crystal, symmetry, system, theory, volume per atom [Å³/atom]
Al3Cu2Ni2, "I4mm, no. 107", under biaxial strain of -2.4% in the (001) plane, DFT (r2SCAN), 11.9
SnTl4Se8, "R3m, no. 160", "ε_[0001] = -2.25%, uniaxial", PET-OMAD-S+D3(BJ) (machine-learned potential), 26.9